Simulation summary

* orthorhombic Hf2AcFrO6 in Pmn21, no. 31, temperature: 300: r²SCAN highest principal lattice thermal conductivity (LTC) at 300 K from an r2SCAN phonon BTE calculation 1.68 W m⁻¹ K⁻¹, lattice contribution to the thermal conductivity at 300 K (directional average, single isotope per element, r2SCAN + BTE) 1.59 W m⁻¹ K⁻¹, four-phonon scattering fraction for heat-carrying modes at 300 K from the Boltzmann transport equation with r2SCAN 15 %, phonon MFP at 50% of cumulative κL at 300 K from the Boltzmann transport equation with r2SCAN 6.9 nm
* La2O2Te in I4/mmm, temperature: 300: r2SCAN+rVV10 highest principal lattice thermal conductivity (LTC) at 300 K from an r2SCAN phonon BTE calculation 11.15 W m⁻¹ K⁻¹, lattice thermal conductivity along the least conductive direction at 300 K (dispersion-corrected r2SCAN) 4.59 W m⁻¹ K⁻¹, κL,max/κL,min (r2SCAN+vdW, 300 K) 2.4, lattice contribution to the thermal conductivity at 300 K (directional average, single isotope per element, r2SCAN + BTE) 9.15 W m⁻¹ K⁻¹, mean phonon Γ/ω (r2SCAN+vdW, 300 K) 1.4 %, relative coherence contribution to the lattice thermal conductivity at 300 K (BTE, r2SCAN) 1 %
* La2Be2GeO7 in P-421m: r²SCAN highest principal lattice thermal conductivity (LTC) at 300 K from an r2SCAN phonon BTE calculation 7.18 W m⁻¹ K⁻¹, phonon MFP at 50% of cumulative κL at 300 K from the Boltzmann transport equation with r2SCAN 86.3 nm, lattice contribution to the thermal conductivity at 300 K (directional average, single isotope per element, r2SCAN + BTE) 6.89 W m⁻¹ K⁻¹, four-phonon scattering fraction for heat-carrying modes at 300 K from the Boltzmann transport equation with r2SCAN 4 %
* orthorhombic CuHoS2 in Pnma, no. 62, temperature: 300: r2SCAN+rVV10 highest principal lattice thermal conductivity (LTC) at 300 K from an r2SCAN phonon BTE calculation 2.93 W m⁻¹ K⁻¹, lattice contribution to the thermal conductivity at 300 K (directional average, single isotope per element, r2SCAN + BTE) 2.33 W m⁻¹ K⁻¹, four-phonon scattering fraction for heat-carrying modes at 300 K from the Boltzmann transport equation with r2SCAN 17 %, phonon MFP at 50% of cumulative κL at 300 K from the Boltzmann transport equation with r2SCAN 36.4 nm
* chalcopyrite ZnGeP2, temperature: 300: r²SCAN highest principal lattice thermal conductivity (LTC) at 300 K from an r2SCAN phonon BTE calculation 41.61 W m⁻¹ K⁻¹, lattice contribution to the thermal conductivity at 300 K (directional average, single isotope per element, r2SCAN + BTE) 45.16 W m⁻¹ K⁻¹, four-phonon scattering fraction for heat-carrying modes at 300 K from the Boltzmann transport equation with r2SCAN 8 %, phonon MFP at 50% of cumulative κL at 300 K from the Boltzmann transport equation with r2SCAN 501.9 nm
* tetragonal VCu2LiS4 in P-42m, no. 111, temperature: 300: r²SCAN highest principal lattice thermal conductivity (LTC) at 300 K from an r2SCAN phonon BTE calculation 7.67 W m⁻¹ K⁻¹, lattice contribution to the thermal conductivity at 300 K (directional average, single isotope per element, r2SCAN + BTE) 5.85 W m⁻¹ K⁻¹, four-phonon scattering fraction for heat-carrying modes at 300 K from the Boltzmann transport equation with r2SCAN 13 %, phonon MFP at 50% of cumulative κL at 300 K from the Boltzmann transport equation with r2SCAN 47.3 nm
* hexagonal ThHgLa2O6 in P63/mmc, no. 194, temperature: 300: r²SCAN highest principal lattice thermal conductivity (LTC) at 300 K from an r2SCAN phonon BTE calculation 6.48 W m⁻¹ K⁻¹, r2SCAN phonon thermal conductivity κph in the direction of poorest heat conduction at 300 K 4.59 W m⁻¹ K⁻¹, lattice thermal conductivity anisotropy κ_max/κ_min at 300 K (r2SCAN) 1.4, lattice contribution to the thermal conductivity at 300 K (directional average, single isotope per element, r2SCAN + BTE) 5.88 W m⁻¹ K⁻¹, mean relative phonon linewidth at 300 K (r2SCAN) 2.2 %, relative coherence contribution to the lattice thermal conductivity at 300 K (BTE, r2SCAN) 4 %
* monoclinic Cs2Ge2Se5 in C2/c, no. 15, temperature: 300: r2SCAN+rVV10 highest principal lattice thermal conductivity (LTC) at 300 K from an r2SCAN phonon BTE calculation 0.34 W m⁻¹ K⁻¹, lattice contribution to the thermal conductivity at 300 K (directional average, single isotope per element, r2SCAN + BTE) 0.27 W m⁻¹ K⁻¹, four-phonon scattering fraction for heat-carrying modes at 300 K from the Boltzmann transport equation with r2SCAN 15 %, phonon MFP at 50% of cumulative κL at 300 K from the Boltzmann transport equation with r2SCAN 11.4 nm